KCaLuH₆ [P-6m2] by r²SCAN → mean electron effective mass 0.70 electron masses
InS, sheet by LDA → ionization potential 6.5 eV
Mg₃HgSTe₃ [Pmm2] by PBE → mean electron effective mass 0.16 electron masses
Cd₅S₂Se₂Te [I-4m2] by optB88-vdW → volume 29 Å³ per atom